{"compound": "Cu2ZnGeS2TeSe", "space_group": "P1", "method": "PBEsol", "mixing energy relative to Cu2ZnGeS2Te2 and Cu2ZnGeS2Se2 in the C2 structure [meV per atom]": 7.230}
{"compound": "Ru-Co-Al compound Ru2Co3Al5", "space_group": "No. 123", "system": "(110) facet, d_slab = 8.2 Å", "method": "HSE06", "computed bandgap energy [eV]": 0.00}
{"compound": "Ta-Ru-Pt compound Ta2RuPt", "space_group": "No. 12", "method": "BEEF-vdW", "computed bandgap energy [eV]": 0.00}
{"compound": "A15 Nb3Al", "system": "point defect Zn_Nb, 1-in-24 replacement", "method": "HISS", "density of states within about 0.4 eV of the Fermi energy [states/eV per atom]": 0.691}
{"compound": "KInSbH", "space_group": "R3m", "method": "r2SCAN+D3(BJ)", "average electron effective mass [m_e]": 0.10}
{"compound": "gallium aluminum arsenide (Ga7AlAs8)", "space_group": "No. 42", "method": "Hartree-Fock", "computed largest gap near E_F [eV]": 7.371, "computed energy gap between occupied and unoccupied states [eV]": 7.371}
{"compound": "Nb-V-Cr-Co compound NbVCrCo", "space_group": "No. 139", "method": "r2SCAN+rVV10", "remark": "doubtful: the reference from which the result counts may be unsound", "mixing energy relative to V2CrCo and Nb2CrCo in the P4/mmm structure [meV per atom]": -13.68}
{"compound": "melilite-type Sr2MnGe2OS6", "system": "point defect Cl_O, 1-in-4 replacement", "method": "PBEsol", "remark": "not the ground state", "total spin moment per cell [μB]": 19, "largest single-site spin moment (m_max) [μB]": 3.963}
{"compound": "Ta-Ir-Cu compound TaIr2Cu", "space_group": "No. 139", "method": "r2SCAN+D3(BJ)-ATM", "density of states within about 0.4 eV of the Fermi energy [states/eV per atom]": 0.516}
{"compound": "MoPt3", "space_group": "Pmmm", "system": "(110) surface, 4.5 Å film", "method": "HSE06", "computed bandgap energy [eV]": 0.00}
{"compound": "magnesium copper gold oxide (Mg8CuAuO10)", "space_group": "No. 83", "method": "r²SCAN", "remark": "doubtful: the cell and its end members may not have kept one structure", "mixing energy relative to Mg4CuO5 and Mg4AuO5 in the I4/m structure [meV per atom]": 13.77}
{"compound": "In4Ga2SbP5", "space_group": "C2", "method": "r²SCAN", "volumetric mass density [g/cm3]": 4.808, "avg. NN distance r_NN [Å]": 2.499, "a [Å]": 8.264, "length of lattice vector b [Å]": 35.32, "c-axis length [Å]": 5.851, "β angle of the conventional unit cell [degrees]": 134.9}
{"compound": "V-Cr-Mn compound V3CrMn", "space_group": "No. 63", "system": "(001) facet, d_slab = 4.0 Å", "method": "PBEsol", "E_vac − E_F [eV]": 4.69}
{"compound": "Ti-Ni-Al compound Ti12NiAl3", "space_group": "No. 123", "system": "neutral point defect V_Al (site 2 of 2), cell size N_atoms = 32", "method": "HSEsol", "density of states within about 0.4 eV of the Fermi energy [states/eV per atom]": 0.853}
{"compound": "Sc-Pd-Ag compound Sc2PdAg", "space_group": "No. 123", "system": "neutral point defect V_Ag, cell size N_atoms = 32", "method": "HSE06", "density of states within about 0.4 eV of the Fermi energy [states/eV per atom]": 0.594}
{"compound": "Ir1 P1 Te1", "space_group": "No. 61", "method": "PBEsol", "V/N [Å^3/atom]": 18.6}